Sc4SiTe3 in P2/c | phonons alone in r2SCAN, at 300 K | electron MFP at 300 K from r²SCAN 7.5 nm
Hf3C2N in Immm | phonons alone in r2SCAN, at 300 K | electron MFP at 300 K from r²SCAN 12.8 nm
NaBa4Cd3 in Pmmm | phonons alone in r2SCAN, at 300 K | electron MFP at 300 K from r²SCAN 3.9 nm
Th6NiC4 in Cmcm | phonons alone in r2SCAN, at 300 K | electron MFP at 300 K from r²SCAN 1.8 nm